Simulation summary

Task: estimate the r²SCAN result for Pb1 S3 Se1 Sn3 (space group P4/mmm, No. 123) (remark: doubtful: it includes the strain energy of another functional's geometry).
Answer: mixing enthalpy with respect to Pm-3m Pb4SeS3 and Pm-3m Sn4SeS3 7.718 meV per atom

Task: estimate the r2SCAN+D3(BJ) result for Se1 Te3 W2 (space group Pm, No. 6).
Answer: density of states within about 0.4 eV of the Fermi energy 0.223 states/eV per atom

Q: What does SevenNet-l3i5 (machine-learned potential) give for RuNi2Cu2 (space group C2/m)?
A: The G_VRH is 55.70 GPa and the VRH Young's modulus is 152.8 GPa.

When Ga2O3 (R-3c) is measured, the smallest direct gap is 5.32 eV (corundum).
Q: What does GGA-PBEsol give for alpha-Ga2O3 (space group R-3c)?
A: The calculated Eg^dir is 2.926 eV.

Q: What does GGA-PBE give for the O4 Ti1 V1(010) surface (space group Pmn21, No. 31) (3.7-Å-thick slab)?
A: The largest local spin magnetic moment μ_spin is 0.550 μ_B.

Task: estimate the optB88-vdW result for the point defect Ga_Ge in C5 Ge1 Si4 (space group I-4, No. 82) (1/4 substitution).
Answer: calculated maximum gap around the Fermi energy 1.671 eV and calculated gap between the highest occupied and lowest unoccupied levels 0.000 eV

Q: What does RPBE give for Ba2 O6 Sn1 Ti1 (space group Fm-3m, No. 225)?
A: The volume per atom is 14.2 Å^3/atom.

Q: What does GGA-PBEsol give for Al2 Co1 Ni4 Si3 (space group Amm2, No. 38)?
A: The density of states within about 0.4 eV of the Fermi energy is 0.392 states/eV per atom and the mixing enthalpy with respect to Cmmm CoNi4Al5 and Cmmm CoNi4Si5 is -48.56 meV per atom.

Q: What does GGA-PBEsol give for Pb4 Se1 Te3 (space group Pmmm, No. 47)?
A: The G_VRH is 27.67 GPa, the VRH Young's modulus is 69.31 GPa, the Poisson's ratio (Voigt–Reuss–Hill average) is 0.253, the longitudinal wave speed cL in a polycrystal is 3.170 km/s, the aggregate shear-wave velocity VS is 1.824 km/s and the elastic Debye temperature θD is 189.5 K.

Task: estimate the GGA-PBE result for the (100) surface of PdPb2Sn2 (space group P2/c) (6.0 Å film).
Answer: E_vac − EF 3.94 eV

Q: What does DFT-LDA give for the point defect H_i^× in As3 In4 Sb1 (space group Cm, No. 8) (32-atom host supercell, chemical potentials taken from the elemental phases) (remark: doubtful: it includes the strain energy of another functional's geometry)?
A: The formation energy E_f is 0.80 eV.

Q: What does GGA-PBE give for the w-boron nitride(11-20) surface (8.9-Å-thick slab) (remark: doubtful: it includes the strain energy of another functional's geometry)?
A: The γ_surf is 2.20 J/m².

Task: estimate the HSE06@PBE result for a (001) film of TeO2 (about 9 Å thick).
Answer: electron affinity 2.49 eV

Q: What does HSE06@PBE give for Al3 Ga2 Sb5 (space group C2, No. 5)?
A: The calculated Eg^dir is 1.603 eV.

Q: What does DFT-LDA give for the O4 Si1 Sn1(010) surface (space group Cmmm, No. 65) (13.0-Å-thick slab) (remark: doubtful: it includes the strain energy of another functional's geometry)?
A: The γ_surf is 1.48 J/m².

When undoped SiC (4H, P63mc) is measured, the band gap is 3.26 eV (300 K).
Task: estimate the PBE+D3(BJ) result for the point defect B_C (site 2 of 5) in silicon carbide (space group P3m1, No. 156) (1/20 substitution).
Answer: calculated maximum gap around the Fermi energy 1.231 eV and calculated gap between the highest occupied and lowest unoccupied levels 0.000 eV

Q: What does r²SCAN give for a neutral O vacancy (site 4 of 4) in Mg5Cd2O7 (space group C2/m) (42-atom cell, from the pure elements)?
A: The formation energy E_f is 4.65 eV.

Q: What does HSEsol give for In substituting for Pb (site 2 of 4) in Pb6SSe5 (space group P2/m) (8.33% In) (remark: doubtful)?
A: The total spin magnetic moment of the cell is 0.000 μ_B and the largest local spin magnetic moment μ_spin is 0.000 μ_B.

Q: What does HSE06@PBE give for the Al4 Ga1 P5(100) surface (space group Imm2, No. 44) (5.8-Å-thick slab)?
A: The electron affinity is 4.87 eV.

Q: What does HSE06@PBE give for scheelite-type zirconium germanate?
A: The calculated band gap Eg is 5.98 eV.

Q: What does WC give for the (11-20) surface of SnSiGe2 (space group R3m) (4.1 Å film, hydrogen-capped)?
A: The surface formation energy with respect to the bulk and H2 molecules is 0.171 J/m².

Q: What does GGA-PBEsol give for the point defect Pt_Ni (next to 2 Au, 6 In and 2 Ni) in Au1 In2 Ni1 (space group C2/m, No. 12) (dopant: Pt, 16.7%)?
A: The lattice constant a is 10.90 angstrom, the b lattice parameter is 9.038 angstrom, the length of lattice vector c is 5.474 angstrom, the avg. dopant–NN distance (10 neighbors) is 2.770 angstrom and the volume change per atom is 1.506 %.

Task: estimate the r²SCAN result for fluorite-type Al2Cu (space group Fm-3m).
Answer: density of states within about 0.2 eV of the Fermi energy 0.269 states/eV per atom and average vF 11.86 10⁵ m/s

Task: estimate the LAK result for the point defect Ti_Ta^× in Si4 Ta1 Ti3 (space group Pmmm, No. 47) (32-atom host supercell, chemical potentials taken from the elemental phases) (remark: doubtful: it includes the strain energy of another functional's geometry).
Answer: formation energy E_f -0.62 eV